DFT results

cubic Pb₂AlTaO₆ (Fm3̄m) | vdW-DF2 | cell volume per atom: 13.0 Å³/atom